| crystal | space group | case | lab value | theory | remark | surface energy γ [J m⁻²] |
|---|---|---|---|---|---|---|
| ThOSe | P4/nmm | (100) face, film thickness 6.0 Å | - | r²SCAN+rVV10 | doubtful: it includes the strain energy of another functional's geometry | 1.40 |
| cubic SrF2 | Fm-3m | (111) surface, 16.6 Å film | surface energy = 0.43 J/m² (single crystal, (111) face, cleavage) | LDA | doubtful: it includes the strain energy of another functional's geometry | 0.53 |
| ordered CoGe0.5Si0.5 | P2_1 | (100) face, film thickness 9.0 Å | - | GGA-PBE | doubtful: it includes the strain energy of another functional's geometry | 1.41 |
| SrPbTe2 | R-3m | (11-20) face, film thickness 9.4 Å | - | GGA-PBE | - | 0.37 |
| SmTe | P6_3/mmc | (10-10) face, film thickness 3.8 Å | - | LDA | - | 0.68 |
| HgZrS3 | R-3c | (11-20) face, film thickness 6.6 Å | - | MACE-MPA-0 (machine-learned potential) | - | 0.24 |
| ZrCoBi | F-43m | (110) surface, 6.6 Å film | - | GGA-PBEsol | doubtful: it includes the strain energy of another functional's geometry | 1.69 |
| Mg2ZnO3 | P-3m1 | (11-20) face, film thickness 9.0 Å | - | rigid-ion Morse (force field) | - | 1.98 |
| ordered Zr0.5Ti0.5Si | Pmn2_1 | (100) face, film thickness 3.7 Å | - | rev-vdW-DF2 | doubtful: it includes the strain energy of another functional's geometry | 2.10 |
| PdNiSi2 | Pmn2_1 | (010) face, film thickness 10.7 Å | - | GGA-PBE | - | 1.64 |
| ordered Sc0.5Ga0.5N | P3m1 | (11-20) face, film thickness 5.0 Å | - | PET-OMat-S (machine-learned potential) | - | 1.42 |
| TiNbO4 | Cmmm | (010) surface, 10.2 Å film | - | WC | doubtful: it includes the strain energy of another functional's geometry | 0.67 |
| cubic K2PtBr6 | Fm-3m | (111) face, film thickness 11.5 Å | - | LDA | - | 0.12 |
| L12 HfRh3 | - | (111) face, film thickness 4.5 Å | - | GGA-PBEsol | - | 2.42 |
| ordered ZnS0.5Te0.5 | R3m | (11-20) face, film thickness 4.1 Å | - | PET-MAD-S 1.6+D3(BJ) (machine-learned potential) | - | 0.39 |
| ordered Zr0.5Ti0.5O2 | P2_1 | (100) face, film thickness 9.7 Å | - | MACE-MPA-0 (machine-learned potential) | - | 1.00 |
| ordered Ta0.5Nb0.5N | P-6m2 | (11-20) face, film thickness 5.9 Å | - | PET-OMat-S (machine-learned potential) | - | 2.63 |
| ordered GeS0.5Te0.5 | Cm | (010) face, film thickness 11.9 Å | - | LDA | - | 0.43 |
| ordered Hg0.5Zn0.5Te | R3m | (11-20) face, film thickness 4.4 Å | - | MACE-MPA-0 (machine-learned potential) | - | 0.10 |
| zinc-blende CdTe | F-43m | (110) surface, 4.6 Å film | - | PET-MAD-S 1.6 (machine-learned potential) | - | 0.24 |
| CaCrO4 | I41/amd | (110) surface, 10.4 Å film | - | MS2 | doubtful: it includes the strain energy of another functional's geometry | 0.49 |
| Li3Cl2I | I4/mmm | (110) face, film thickness 13.7 Å | - | WC | - | 0.03 |
| HInO2 | Pmn2_1 | (100) face, film thickness 11.7 Å | - | r²SCAN | - | 1.41 |
| TaMn2Al | Fm-3m | (110) face, film thickness 6.3 Å | - | SevenNet-l3i5 (machine-learned potential) | - | 2.04 |